4H-SiC, defect pair of Si-site Mg and Si-site Ga, 4H polytype, charge -1, spin 1, on the hexagonal site of Si and the quasi-cubic site of Si, about C1 symmetry, nucleus: C with 3 Si at 1.85 to 1.87 Å and 1 Mg at 2.16 Å, 3.53 Å from the atom with the most spin | r2SCAN on HSE06 geometries (remark: the ground state is unsure; in a test radical the isotropic part was over 25% off the all-electron value) | A_iso(¹³C) 34.7 MHz | ¹³C anisotropic hyperfine parameter b (A∥ = a + 2b) 22.7 MHz
C in Fd-3m, Zr on C's site, charge -1, spin 1/2, about D2d symmetry, nucleus: C with 4 C at 1.49 to 1.57 Å, 2.58 Å from the atom with the most spin, mean of 4 alike | PBEsol on HSE06 geometries | A_iso(¹³C) -2.07 MHz | ¹³C anisotropic hyperfine parameter b (A∥ = a + 2b) 0.52 MHz | integrated spin magnetization in the atom's Voronoi volume 0.006 electrons